Computed values

| compound | system | method | remark | result |
|---|---|---|---|---|
| wurtzite-structure AlN with 6.25% anion-site occupancy by oxygen and 2.08% charge-compensating metal-site vacancies | +1% biaxially strained (0001) film, modeled with a cell of Al₄₇N₄₅O₃ | r2SCAN+rVV10 | not checked against measurements | √(C33^D/ρ) 10.74 km s⁻¹ |
| a-InGaZnO₄ (low density, 5.53 g/cc) | Zn atom (neighbours O at 1.84 and 1.86 Å; nearest metal Ga at 2.56 Å; 1.8 Å from the defect) at an O vacancy (charge +1; the missing O was bonded to 2 Ga and 2 Zn; nearest metals Zn at 1.8 Å, Ga at 2.1 Å, Ga at 2.4 Å, Zn at 2.6 Å and Ga at 3.1 Å) | HSE06 on r2SCAN geometries | a learned potential made the glass; this form is never the stable one in HSE06 | l = 0 component of the spin population in the atom's PAW augmentation sphere 0.044 electrons; p-electron spin moment of the atom within its PAW sphere 0.064 electrons; spin-up minus spin-down d occupation in the atom's PAW sphere 0.029 electrons |